DFT results

formula	space group	functional	remark	E_form [eV atom⁻¹]
AlInTeS5	P1	HSE06	doubtful: it includes the strain energy of another functional's geometry	-0.47
La4SbP2Te	P2/m, no. 10	PET-OMAD-S (machine-learned potential)	-	-1.39
Mg4Ta2Pd3Ir3	P4/mmm	optPBE-vdW	-	-0.54
Co7Au2	P-31m, no. 162	LDA	-	0.20
Al2CrTeO8	Cmmm, no. 65	r2SCAN	-	-2.33
Na2HgSiSSe3	Cm, no. 8	LDA	doubtful: it includes the strain energy of another functional's geometry	-0.68
CaAu4Sn	F-43m, no. 216	MS0	doubtful: it includes the strain energy of another functional's geometry	-0.47
Ag2ZnSnS4	Aem2, no. 39	PBEsol	-	-0.38
Zn3Se2Te	P3m1, no. 156	r2SCAN	-	-0.73
Mn4Fe2PtNi3	P4mm, no. 99	r2SCAN	doubtful: it relaxed to a cell whose proportions differ from the given one's by over 8%	-0.06
MgLi2SiTe4	I-42m, no. 121	r2SCAN-L	-	-0.71
Ac2La4O8IBr	I4/mmm	MACE-MPA-0+D3(BJ) (machine-learned potential)	-	-3.41